Simulation summary

compound & symmetry & system & functional & remark & result \\
\hline
hydroxylated w-ZnO(0001) with a bridging OH coverage of 5.6 nm⁻² & - & F atom (bonded to Si; one of 4 alike) of intact adsorbed SiF4, adsorbed at a surface density of 0.92 × 10¹⁴ per cm² & PBEsol ΔSCF on r2SCAN+rVV10 geometries & not checked against measurements; the slab has an unscreened polarization field; a bond of the surface opens & ΔBE(F 1s) vs. F bonded to Si in SiF$_4$(g) -4.61 eV \\
clean Ta(110) surface & - & F atom (in C4F2; bonded to C; F-C 1.38 Å) of reacted hexafluorobutadiene (split into 4 × F (on Ta) and C4F2 (on Ta)), adsorbed at a surface density of 0.81 × 10¹⁴ per cm² & RPBE ΔSCF on r2SCAN+rVV10 geometries & not checked against measurements; other products may be lower & E$_B$(F 1s) plus adsorbate-free surface work function, minus E$_B$ of F bonded to C in gaseous C$_4$F$_6$ (F–C 1.31 Å) -4.65 eV \\
Si$_{0.5}$Ge$_{0.5}$(100)-(2×1) with the dangling bond of every dimer atom saturated by one Cl & - & F atom (in FN; bonded to N) of reacted NF3 (split into FN (on Ge and Si), F (on Si) and F (on Ge)), adsorbed at a surface density of 0.82 × 10¹⁴ per cm² & HSE06 ΔSCF on r2SCAN+rVV10 geometries & not checked against measurements; one random arrangement of the alloy; other products may be lower; less sure, as electrons probably drifted into a level that the hole pulls down & ΔBE(F 1s) vs. F bonded to N in NF$_3$(g) -3.81 eV \\
4H-CSi & #186 & vanadium incorporated on the Si sublattice neighboring an interstitial F atom, 4H polytype, charge 0, on the Si site with 4 C at 1.89 to 1.90 Å, atom: F with 2 Si at 1.88 Å, 1 V at 1.90 Å and 6 C at 2.26 to 2.31 Å, part of the defect & HSE06 ΔSCF on r2SCAN geometries & such values missed their lab check, which had only other elements & F 1s core-level binding energy shift relative to substitutional F on the C site in charge state +1 -2.28 eV \\
Ge & - & S$_\text{Ge}$–F$_\text{i}$ complex, at the measured lattice, charge -1, atom: F with 2 Ge at 1.85 to 2.39 Å, part of the defect & r2SCAN ΔSCF & such values missed their lab check, which had only other elements; one k-point can split like atoms by about 0.3 eV & F 1s core-level binding energy shift relative to interstitial F in charge state -1 1.50 eV; F 1s BE shift due to initial-state effects, relative to the F_i defect at q = -1 1.26 eV; core-hole screening contribution to the F 1s binding-energy shift with respect to the fluorine interstitial with charge -1 0.24 eV \\
bare monoclinic HfO2(-111) & - & F atom (bonded to Xe, and to Hf of the surface) of intact adsorbed XeF2, coverage 0.76 per nm² & r2SCAN ΔSCF on r2SCAN+rVV10 geometries & not checked against measurements; at best metastable, as a reacted form is lower; less sure, as electrons probably drifted into a level that the hole pulls down & ΔBE(F 1s) vs. F bonded to Xe in XeF$_2$(g) -0.46 eV; screening contribution to the F 1s binding energy shift with respect to F bound to Xe in gaseous XeF$_2$ -1.84 eV \\
Y$_2$O$_3$(111) (bixbyite, clean surface) & - & F atom (in F5Mo; bonded to Mo; F-Mo 1.84 Å; one of 3 alike) of reacted MoF6 (split into F5Mo (on O and Y) and F (on Y)), adsorbed at a surface density of 0.52 × 10¹⁴ per cm² & PBEsol ΔSCF on r2SCAN+rVV10 geometries & not checked against measurements; other products may be lower; less sure, as electrons probably drifted into a level that the hole pulls down & ΔBE(F 1s) vs. F bonded to Mo in MoF$_6$(g) -2.94 eV \\
Si(100)-(2×1) with one NH$_2$ and one H coadsorbed on each dimer in a non-alternating arrangement along the row & - & F atom (bonded to Si; 1.6 Å above the adsorbate-free surface's top heavy atom) of intact adsorbed SiF4, adsorbed at a surface density of 0.85 × 10¹⁴ per cm² & HSE06 ΔSCF on r2SCAN+rVV10 geometries & not checked against measurements & ΔBE(F 1s) vs. F bonded to Si in SiF$_4$(g) -4.47 eV \\
MgO with a hydroxylated (111) face carrying bridging OH at an areal density of 13.1 nm⁻² & - & F atom (bonded to 3 Mg of the surface) of reacted WF6 (split into F5OW (with O from the slab, with no bond to the surface) and F (on Mg)), adsorbed at a surface density of 1.09 × 10¹⁴ per cm² & HSE06 ΔSCF on r2SCAN+rVV10 geometries & not checked against measurements; other products may be lower & ΔBE(F 1s) vs. F bonded to W in WF$_6$(g) -6.07 eV \\
In$_2$O$_3$(111) (bixbyite, clean surface) & - & F atom (in F5W; bonded to W; F-W 1.88 Å) of reacted WF6 (split into F5W (on In and O) and F (on In)), adsorbed at a surface density of 0.56 × 10¹⁴ per cm² & HSE06 ΔSCF on r2SCAN+rVV10 geometries & not checked against measurements; other products may be lower; less sure, as electrons probably drifted into a level that the hole pulls down & ΔBE(F 1s) vs. F bonded to W in WF$_6$(g) -3.09 eV \\
hydroxylated ($\bar{1}$11) surface of monoclinic ZrO$_2$ with 4.5 bridging OH groups per nm² & - & F atom (bonded to C; one of 2 alike) of intact adsorbed CHF3, adsorbed at a surface density of 0.75 × 10¹⁴ per cm² & HSE06 ΔSCF on r2SCAN+rVV10 geometries & not checked against measurements & ΔBE(F 1s) vs. F bonded to C in CHF$_3$(g) -0.85 eV \\
bare a-Al$_2$O$_3$ & - & F atom (in F5W; bonded to W; one of 3 alike) of reacted WF6 (split into F5W (on Al and O) and F (on Al)), adsorbed at a surface density of 0.90 × 10¹⁴ per cm² & r2SCAN ΔSCF on r2SCAN+rVV10 geometries & not checked against measurements; one small patch, and a learned potential made the glass; other products may be lower; less sure, as electrons probably drifted into a level that the hole pulls down & ΔBE(F 1s) vs. F bonded to W in WF$_6$(g) -1.41 eV; screening contribution to the F 1s binding energy shift with respect to F bound to W in gaseous WF$_6$ -1.17 eV \\
TiN(100) (clean surface) & - & F atom (bonded to C; one of 2 alike) of intact adsorbed CF3, adsorbed at a surface density of 0.86 × 10¹⁴ per cm² & RPBE ΔSCF on r2SCAN+rVV10 geometries & not checked against measurements; the hole is probably overscreened in this small cell & F 1s binding energy shift relative to F bonded to H in gas-phase HF (work function of the adsorbate-free surface added) -4.30 eV \\
hydroxylated hexagonal La2O3(0001), with 10.0 OH per nm² & - & F atom (bonded to La of the surface; accepting 3 H bonds from O) of reacted F2 (split into 2 × F (on La)), coverage 0.83 per nm² & HSE06 ΔSCF on r2SCAN+rVV10 geometries & not checked against measurements; one of several forms of this termination; the surface is metastable, as it has a lower form; other products may be lower; a little less sure, as it converged slowly & F 1s BE shift (reference: F attached to F in F$_2$ vapor) -10.28 eV \\
clean c-TaN(100) with a distorted structure & - & F atom (bonded to Ta of the surface) of reacted CH3F (split into CH3 (on Ta) and F (on Ta)), adsorbed at a surface density of 0.65 × 10¹⁴ per cm² & PBEsol ΔSCF on r2SCAN+rVV10 geometries & not checked against measurements; the thin slab distorts; the surface is metastable, as it has a lower form; the slab is probably too thin, so it may be 0.4 eV off; other products may be lower & F 1s binding energy shift relative to F bonded to C in gas-phase CH$_3$F (work function of the adsorbate-free surface added) -5.18 eV \\
clean Cu(100) surface & - & F atom (bonded to 2 Cu of the surface; F-surface Cu 2.01 Å) of reacted SF6 (split into F3S (with no bond to the surface) and 3 × F (on Cu)), adsorbed at a surface density of 0.99 × 10¹⁴ per cm² & PBEsol ΔSCF on r2SCAN+rVV10 geometries & not checked against measurements; other products may be lower & F 1s binding energy shift relative to F bonded to S in gas-phase SF$_6$ (work function of the adsorbate-free surface added) -7.02 eV \\
clean β-Si$_3$N$_4$(0001) surface & - & F atom (bonded to Si of the surface; F-surface Si 1.61 Å) of reacted CF4 (split into CF2 (on N) and 2 × F (on Si)), adsorbed at a surface density of 0.67 × 10¹⁴ per cm² & HSE06 ΔSCF on r2SCAN+rVV10 geometries & not checked against measurements; the surface is metastable, as it has a lower form; other products may be lower & ΔBE(F 1s) vs. F bonded to C in CF$_4$(g) -3.91 eV \\
bare a-InGaZnO$_4$ & - & F atom (in ClF2; bonded to Cl, and to In of the surface) of reacted ClF3 (split into ClF2 (on In and O) and F (on Zn)), adsorbed at a surface density of 0.86 × 10¹⁴ per cm² & r2SCAN ΔSCF on r2SCAN+rVV10 geometries & not checked against measurements; one small patch, and a learned potential made the glass; other products may be lower; less sure, as electrons probably drifted into a level that the hole pulls down & F 1s BE shift from the 3-atom average of F bonded to Cl in gas-phase ClF$_3$ -2.24 eV; core-hole screening (final-state) term of the F 1s shift relative to F bonded to Cl in gaseous ClF$_3$, a 3-atom average -1.84 eV \\
gaseous silicon tetrafluoride (SiF4) & - & F atom (bonded to Si; one of 4 alike), free molecule & CCSD(T) with a fixed core hole on r2SCAN+rVV10 geometries & - & ΔBE(F 1s) vs. F bonded to H in HF(g) 0.33 eV \\
Ru(0001), with a quarter layer of O in hcp hollows (2×2) & - & F atom (in F5W; bonded to W, and to Ru of the surface; one of 2 alike) of the adsorbed product of the step WF6 → WF5* + F*, coverage 0.99 per nm² & PBEsol ΔSCF on r2SCAN+rVV10 geometries & not checked against measurements; the product may have lower forms & F 1s binding energy shift relative to F bonded to W in gas-phase WF$_6$ (work function of the adsorbate-free surface added) -3.34 eV \\